Sc3Pd2In3(10-10) surface in P-62m, no. 189, 19.2 Å film by optB88-vdW (remark: doubtful: it includes the strain energy of another functional's geometry) -> surface energy 1.50 J/m2
La2AgCu in P4/mmm, (110) surface, 7.9 Å film by DFT-PBEsol -> surface energy 0.93 J/m2
Nb3AsP2(010) surface in Fdd2, no. 43, 10.7 Å film by hybrid DFT (HSE06) (remark: doubtful: it includes the strain energy of another functional's geometry) -> surface energy 2.17 J/m2
CsPbCl2Br(100) surface in P4/mbm, no. 127, 7.7 Å film by r²SCAN+D3(BJ) (remark: doubtful: it includes the strain energy of another functional's geometry) -> surface energy 0.20 J/m2